Calculated properties

According to r2SCAN, GaAl2PSb2 (Cm) has a formation energy of -0.36 eV per atom.
According to r²SCAN+D3(BJ)-ATM, LiBa2RuO6 (Fm-3m) (remark: doubtful: it includes the strain energy of another functional's geometry) has a formation energy of -2.13 eV per atom.
According to LDA, Ti2VSi2 (P4/mbm) (remark: doubtful: it includes the strain energy of another functional's geometry) has a formation energy of -0.77 eV per atom.
According to optB88-vdW, a sheet of Ta2CSb2 (R-3m) (1 layer) (remark: doubtful: it includes the strain energy of another functional's geometry) has a formation energy of -0.24 eV per atom.
At the HSE06 level, In6Te2SeS12 (I4/m) shows a formation energy of -0.40 eV per atom.
According to PET-OMAD-S (machine-learned potential), YAu3 (Pmmn) has a formation energy of -0.72 eV per atom.
At the PBEsol level, Pd2Bi (Cmc21) shows a formation energy of -0.23 eV per atom.
According to PBEsol, MnNiP (P4/nmm) has a formation energy of -0.60 eV per atom.
At the r2SCAN level, Ti3FeCoIr (I4/mmm) shows a formation energy of -0.59 eV per atom.
According to r2SCAN, Mg3Zn5S3O2SeTe2 (Pmm2) has a formation energy of -1.15 eV per atom.
According to MS1, La8Sb5S3 (R-3m) has a formation energy of -1.65 eV per atom.
According to r²SCAN+rVV10, NbVO5 (Pmn21) (remark: doubtful: it includes the strain energy of another functional's geometry) has a formation energy of -2.71 eV per atom.
According to PBEsol, Cs6K4AgAuBi4 (C2/m) has a formation energy of -0.41 eV per atom.
At the PBEsol level, Ba6NO3F2 (C2/m) shows a formation energy of -2.37 eV per atom.
According to r2SCAN, Ti4GaN2 (Cmcm) has a formation energy of -1.38 eV per atom.
According to rVV10, an atomically thin sheet of YInSe3 (R3m) (1L nanosheet) has a formation energy of -1.09 eV per atom.